Calculated properties

With DD-RSH-CAM, we obtain for Rh on In's site in InAlP2 in P-4m2 a nearest-neighbour Rh–P distance, charge state -1 of 2.39 angstrom, a Rh off-site displacement, q = -1 of 0.01 angstrom, a nearest-neighbour Rh–P distance, charge state -2 of 2.37 angstrom and a Rh off-site displacement, q = -2 of 0.04 angstrom.